Simulation summary

LAK on r²SCAN geometries predicts that β-Ga2O3 (C2/m) with Mo on 2.5% of the Ga sites (9.5×10²⁰ cm⁻³) (periodic array of neutral dopants, site beside 6 O, at the undoped r2SCAN lattice, no spin-orbit coupling) (remark: not checked against measurements) has a mean energy of the majority-spin Mo d level in the conduction band (above the valence band edge) of 6.57 eV, a bottom of the majority-spin Mo d level in the conduction band (above the valence band edge) of 6.41 eV, a top of the majority-spin Mo d level in the conduction band (above the valence band edge) of 6.88 eV, a filling of the majority-spin Mo d level in the conduction band of 0.0 % and a share on Mo of the majority-spin Mo d level in the conduction band of 32 %.
TASK on r²SCAN geometries gives monoclinic β-Ga2O3 (C2/m) with 1.67% of the Ga atoms replaced by Mo (6.3×10²⁰ cm⁻³) (ordered array of neutral impurities, 6 nearest-neighbor O, pure host's r2SCAN lattice, spin-orbit coupling neglected) (remark: not checked against measurements) a mean energy of the majority-spin Mo d level in the conduction band (above the valence band edge) of 6.68 eV, a bottom of the majority-spin Mo d level in the conduction band (above the valence band edge) of 6.37 eV, a top of the majority-spin Mo d level in the conduction band (above the valence band edge) of 6.99 eV, a filling of the majority-spin Mo d level in the conduction band of 0.0 % and a share on Mo of the majority-spin Mo d level in the conduction band of 42 %.
HSE06 on r²SCAN geometries gives ZnO (hexagonal, P63mc) with 2.78% Mo occupancy on the Zn site (1.2×10²¹ cm⁻³) (neutral dopants in a periodic supercell, lattice constants fixed at the undoped r2SCAN values, 3m site symmetry, without SOC) (remark: not checked against measurements) a mean energy of the majority-spin Mo d level in the conduction band (above the valence band edge) of 4.59 eV, a bottom of the majority-spin Mo d level in the conduction band (above the valence band edge) of 4.45 eV, a top of the majority-spin Mo d level in the conduction band (above the valence band edge) of 4.80 eV, a filling of the majority-spin Mo d level in the conduction band of 0.0 % and a share on Mo of the majority-spin Mo d level in the conduction band of 61 %.